Calculated properties

Within rev-vdW-DF2, Ba2HfZrO6 [Fm-3m] (at 6 GPa) is found to have a computed band gap of 3.34 eV. Within PBEsol, alpha-Ta2C (biaxial ε_∥ = +1.2%, (0001) plane) is found to have a unit-cell edge length a of 3.134 Å, a c-axis length of 4.891 Å, a density ρ of 14.92 g/cm^3, an average nearest-neighbor distance of 2.191 Å, a shortest C–X distance (X in the first shell) of 2.191 Å and a distance from C to its farthest first-shell neighbor of 2.191 Å. When unstrained Ta2C (P-3m1) is measured, the density is 15.04 g/cm³ (X-ray). When unstrained Ta2C (α, hexagonal, P-3m1) is measured, a = 3.091 Å.